{"compound": "AgGeLiTe₄Zn", "space_group": "I-4", "method": "SCAN", "remark": "doubtful: it includes the strain energy of another functional's geometry", "energy of mixing from Li2ZnGeTe4 and Ag2ZnGeTe4 in the I-42m structure [meV/atom]": -1.753}